pristine molybdenum (110) substrate, surface Mo atom (bonded to 10 Mo, and to 2 C of the adsorbate; 0.2 Å above the adsorbate-free surface's top heavy atom; one of 2 alike) beside intact adsorbed tricarbonyl(2,3-dimethylbutadiene)ruthenium, adsorbed at an areal density of 0.89/nm²; RPBE ΔSCF on r2SCAN+rVV10 geometries (remark: its lab check passed, but had no case like this; at best metastable, as a reacted form is lower); core-level Mo 3d5/2 binding energy (from the Fermi level, calibrated to one measured line) 227.90 eV; core-level Mo 3d5/2 binding-energy shift (relative to the substrate's own line) 0.00 eV